{"compound": "gaseous PdMe2(PMe3)", "system": "name: dimethyl(trimethylphosphine)palladium", "method": "ωB97X-D3(BJ)", "q_Hirshfeld(Pd) [e]": 0.40, "minimum Hirshfeld partial charge on any one CH3 ligand [e]": -0.32, "maximum Hirshfeld charge on a single methyl ligand [e]": -0.19, "Hirshfeld q(PMe3) [e]": 0.10}